DFT results

Calculations on a nanosheet of copper germanate with r2SCAN meta-GGA yield a CBM depth below vacuum of 5.7 eV.

Calculations on CdPbSe<sub>4</sub>Zn<sub>2</sub>(100) [I-4] (12.2 Å thick) with DFT (PBEsol) (remark: doubtful: the cells may differ in a second way, such as a distortion that only some of them made, so their differences needn't come from the stated change) yield a CBM depth below vacuum of 4.3 eV.

With r2SCAN meta-GGA, we obtain for O<sub>3</sub>SiV(001) [C2/c] (5.0 Å thick) (remark: not the ground state) a CBM depth below vacuum of 4.0 eV.

Calculations on a nanosheet of HfPt<sub>2</sub>S<sub>6</sub> [R-3] (number of layers: 1) with HSE06+D3 yield a CBM depth below vacuum of 4.3 eV.

With optB88-vdW, we obtain for AuC<sub>2</sub>K(110) [P4/mmm] (12.0 Å thick) a CBM depth below vacuum of 3.3 eV.

Calculations on BaO<sub>3</sub>Pd(100) [C2/m] (4.9 Å thick) with DFT (PBEsol) yield a CBM depth below vacuum of 2.5 eV.

Calculations on a sheet of ScInTe3 [Cmc21] (2 layers) with rVV10 yield a CBM depth below vacuum of 4.9 eV.

Calculations on BiFrPb(010) [Imm2] (14.3 Å thick) with HSE06 hybrid DFT yield a CBM depth below vacuum of 2.5 eV.

Calculations on a sheet of InGaSeTe with PBEsol+D3(BJ) (remark: doubtful) yield a CBM depth below vacuum of 4.7 eV.

With DFT (PBEsol), we obtain for the (001) surface of scheelite-type ScVO4 [I41/a] (13.2 Å film) a CBM depth below vacuum of 5.3 eV.

With TM, we obtain for a nanosheet of ordered W<sub>0.5</sub>Mo<sub>0.5</sub>S<sub>1.5</sub>Se<sub>0.5</sub> [P2/m] (layer count 2) a CBM depth below vacuum of 4.3 eV.

Calculations on a neutral S monovacancy (next to 2 Cu and 2 Zr) in a sheet of Cu<sub>2</sub>S<sub>3</sub>Zr (supercell of 36 atoms) with HSE06 hybrid DFT (remark: doubtful) yield a CBM depth below vacuum of 4.4 eV.

Calculations on a sheet of ZrSn2S6 [P-31m] (1 layer) with HSE06+D3 yield a CBM depth below vacuum of 5.6 eV.

Calculations on the (001) surface of KGaSe2 [C2/c] (21.4 Å film) with r2SCAN meta-GGA yield a CBM depth below vacuum of 2.6 eV.

Calculations on the (100) surface of Ge4Si [C2/m] (17.2 Å film, hydrogen-capped) with r2SCAN meta-GGA yield a CBM depth below vacuum of 3.6 eV.

With HSE06 hybrid DFT, we obtain for a (110) surface slab of K<sub>2</sub>NiO<sub>2</sub> (ca. 11 Å thick, outermost nickel exchanged for manganese) a CBM depth below vacuum of 2.0 eV.